We ran r²SCAN ΔSCF on r²SCAN+rVV10 geometries on a Cl atom (bonded to Si, and to Hf of the surface; accepting an H bond from O) of intact adsorbed SiMe3Cl on hydroxyl-covered m-HfO2(-111) with terminal OH at 2.3/nm², bridging OH at 2.3/nm² and H2O at 2.3/nm² (adsorbate coverage of 0.76 per nm²) (remark: not checked against measurements) and found that its Cl 2p3/2 binding energy minus that of Cl bonded to Si in gaseous SiMe3Cl is -0.33 eV, its initial-state part of the Cl 2p3/2 shift (relative to Cl bonded to Si in gaseous SiMe3Cl) is 0.98 eV and its final-state (screening) part of the Cl 2p3/2 shift (relative to Cl bonded to Si in gaseous SiMe3Cl) is -1.31 eV. When a Cl atom (in Cl2H2O2W; bonded to W; accepting an H bond from O) of the adsorbed product of the step O-WCl3(OH)* + H2O → O-WCl2(OH)2* + HCl (earlier: WCl5 binds at O-H and loses Cl as HCl, then H2O replaces the grafted group's Cl with OH, releasing HCl) on α-cristobalite SiO2(101) with 4.9 Q³ silanols/nm² (adsorbate coverage of 0.61 per nm²) is calculated with PBEsol ΔSCF on r²SCAN+rVV10 geometries (remark: not checked against measurements; the product may have lower forms), the Cl 2p3/2 core-level shift (CLS) from the line of Cl bound to H in gas-phase HCl is -3.14 eV. When a Cl atom (in ClF; bonded to F, and to Pt of the surface) of reacted ClF3 (split into ClF (on Pt) and 2 × F (on Pt)) on clean Pt(111) (adsorbate coverage of 0.94 per nm²) is calculated with PBEsol ΔSCF on r²SCAN+rVV10 geometries (remark: not checked against measurements; other products may be lower), the E_B(Cl 2p3/2) + Φ(adsorbate-free surface) − E_B(Cl 2p3/2 of Cl bonded to 3 F in gas-phase ClF3) is -7.26 eV. When a Cl atom (in Cl4W; bonded to W; one of 2 alike) of reacted WCl5 (split into Cl4W (on Mo and O) and Cl (on Mo)) on Mo(110) slab with a p(2×1) array of O adatoms in threefold-coordinated hollows (½ monolayer) (adsorbate coverage of 0.89 per nm²) is calculated with RPBE ΔSCF on r²SCAN+rVV10 geometries (remark: not checked against measurements; other products may be lower), the Cl 2p3/2 binding energy shift relative to Cl bonded to H in gas-phase HCl (work function of the adsorbate-free surface added) is -4.33 eV. We ran RPBE ΔSCF on r²SCAN+rVV10 geometries on a Cl atom (bonded to 2 Ir of the surface) of reacted SiMe2Cl2 (split into C2H6ClSi (on Ir and O) and Cl (on Ir)) on Ir(111)-(2×2) with 0.25 ML of O in fcc sites (adsorbate coverage of 0.98 per nm²) (remark: not checked against measurements; other products may be lower) and found that its core-level Cl 2p3/2 binding-energy shift (relative to Cl bonded to Si in gaseous SiMe2Cl2, after adding the adsorbate-free surface's work function) is -2.03 eV. When a Cl atom (bonded to Si of the surface) of reacted BCl3 (split into BCl2 (on N) and Cl (on Si)) on clean β-Si3N4(10-10) surface (adsorbate coverage of 0.76 per nm²) is calculated with PBEsol ΔSCF on r²SCAN+rVV10 geometries (remark: not checked against measurements; other products may be lower), the Cl 2p3/2 core-level shift (CLS) from the line of Cl bound to B in gas-phase BCl3 is -1.59 eV. We ran HSE06 ΔSCF on r²SCAN+rVV10 geometries on a Cl atom (in Cl2Nb; bonded to Nb; one of 2 alike) of reacted NbCl5 (split into Cl2Nb (on Si) and 3 × Cl (on Si)) on bare Si(100) in the p(2×2) buckled-dimer reconstruction (adsorbate coverage of 0.85 per nm²) (remark: not checked against measurements; other products may be lower; less sure, as electrons probably drifted into a level that the hole pulls down) and found that its Cl 2p3/2 core-level shift vs. the mean of the 5 Cl atoms bonded to Nb in gas-phase NbCl5 is -2.06 eV. We ran PBEsol ΔSCF on r²SCAN+rVV10 geometries on a Cl atom (in Cl4Ta; bonded to Ta, and to Al of the surface; one of 2 alike) of the adsorbed product of the step TaCl5 → TaCl4* + Cl* on clean Al(111) (adsorbate coverage of 0.91 per nm²) (remark: not checked against measurements; the product may have lower forms) and found that its ΔE_B(Cl 2p3/2) + Φ(adsorbate-free surface), relative to the average over 5 Cl bonded to Ta in gaseous TaCl5 is -2.71 eV. When a Cl atom (in Cl3Si; bonded to Si) of the adsorbed product of the step SiCl3* → SiCl2* + Cl* (earlier: Si2Cl6 dissociates at its bond to SiCl3; SiCl3 = trichlorosilyl) on pristine TiN (100) facet (adsorbate coverage of 0.86 per nm²) is calculated with r²SCAN ΔSCF on r²SCAN+rVV10 geometries (remark: not checked against measurements; the program warned about the relaxation's electronic state; the product may have lower forms; a charge-transfer final state, so the main line may lie higher), the Cl 2p3/2 binding energy shift relative to Cl bonded to Si in gas-phase Si2Cl6 (work function of the adsorbate-free surface added) is -3.99 eV and the Cl 2p3/2 BE shift due to final-state effects, referenced to Cl bound to Si in Si2Cl6 vapor (WF of the adsorbate-free surface added to the BE) is -1.78 eV. We ran PBEsol ΔSCF on r²SCAN+rVV10 geometries on a Cl atom (bonded to Mo) of intact adsorbed MoOCl4 on clean, distorted cubic TaN(100) surface (adsorbate coverage of 0.65 per nm²) (remark: not checked against measurements; the thin slab distorts; the surface is metastable, as it has a lower form; partly dissociated, with a bond stretched by over 18%; the slab is probably too thin, so it may be 0.4 eV off; at best metastable, as a reacted form is lower) and found that its Cl 2p3/2 binding energy shift relative to Cl bonded to Mo in gas-phase MoOCl4 (work function of the adsorbate-free surface added) is -5.08 eV. We ran HSE06 ΔSCF on r²SCAN+rVV10 geometries on a Cl atom (in Cl2Si; bonded to Si, and to Al of the surface; Cl-Si 2.17 Å, Cl-surface Al 2.39 Å) of the adsorbed product of the step SiCl3* → SiCl2* + Cl* (earlier: Si2Cl6 dissociates at its bond to SiCl3; SiCl3 = trichlorosilyl) on pristine α-Al2O3(0001) (adsorbate coverage of 0.73 per nm²) (remark: not checked against measurements; the product may have lower forms) and found that its Cl 2p3/2 core-level shift (CLS) from the line of Cl bound to Si in gas-phase Si2Cl6 is -0.49 eV. When a Cl atom (in Cl4W; bonded to W, and to Si of the surface) of reacted WCl5 (split into Cl4W (on Ni and Si) and Cl (on Si)) on clean NiSi(010) surface (indexed in Pnma with b as the shortest axis) (adsorbate coverage of 0.89 per nm²) is calculated with RPBE ΔSCF on r²SCAN+rVV10 geometries (remark: not checked against measurements; the thin slab distorts; the surface is metastable, as it has a lower form; other products may be lower), the Cl 2p3/2 binding energy shift relative to Cl bonded to H in gas-phase HCl (work function of the adsorbate-free surface added) is -3.73 eV. When a Cl atom (in Cl3Hf; bonded to Hf, and to Ga of the surface) of reacted HfCl4 (split into Cl3Hf (on F and Ga) and Cl (on Ga)) on fluorinated β-Ga2O3(010) slab with terminal F at 2.9 per nm² and bridging F at 8.7 per nm² (adsorbate coverage of 0.73 per nm²) is calculated with HSE06 ΔSCF on r²SCAN+rVV10 geometries (remark: not checked against measurements; the surface is metastable, as it has a lower form; other products may be lower), the Cl 2p3/2 core-level shift (CLS) from the line of Cl bound to Hf in gas-phase HfCl4 is -0.29 eV. When a Cl atom (in Cl2HSi; bonded to Si; Cl-Si 2.03 Å) of reacted SiHCl3 (split into Cl2HSi (on O) and Cl (on Zn)) on fluorinated ZnO(10-10) surface of wurtzite, 11.9 F per nm² (adsorbate coverage of 0.75 per nm²) is calculated with r²SCAN ΔSCF on r²SCAN+rVV10 geometries (remark: not checked against measurements; the surface is metastable, as it has a lower form; other products may be lower), the Cl 2p3/2 core-level shift (CLS) from the line of Cl bound to Si in gas-phase SiHCl3 is 0.10 eV, the ΔBE_initial(Cl 2p3/2) vs. Cl bonded to Si in SiHCl3(g) is 1.29 eV and the final-state component ΔE_final of the Cl 2p3/2 shift from Cl bonded to Si in SiHCl3 gas is -1.19 eV. When a Cl atom (in Cl5W; bonded to W; Cl-W 2.27 Å; one of 2 alike) of reacted WCl6 (split into Cl5W (on O and Zr) and Cl (on Zr)) on bare monoclinic-phase ZrO2 (-111) substrate (adsorbate coverage of 0.75 per nm²) is calculated with HSE06 ΔSCF on r²SCAN+rVV10 geometries (remark: not checked against measurements; other products may be lower; less sure, as electrons probably drifted into a level that the hole pulls down), the Cl 2p3/2 core-level shift (CLS) from the line of Cl bound to W in gas-phase WCl6 is -0.96 eV. We ran HSE06 ΔSCF on r²SCAN+rVV10 geometries on a Cl atom (bonded to Ge of the surface) of reacted Cl2 (split into Cl (on Ge) and Cl (on Si)) on (OH + H)/Si0.5Ge0.5(100) (Si–OH and Ge–H on each dimer, alternate sides of the row) (adsorbate coverage of 0.82 per nm²) (remark: not checked against measurements; one random arrangement of the alloy; other products may be lower) and found that its Cl 2p3/2 BE shift (reference: Cl attached to Cl in Cl2 vapor) is -4.65 eV.